{"compound": "Ba4Mg4AlGa3", "space_group": "I4mm, no. 107", "method": "r2SCAN", "excess enthalpy over a mechanical mixture of P4/nmm BaMgGa and P4/nmm BaMgAl [meV per atom]": 1.17}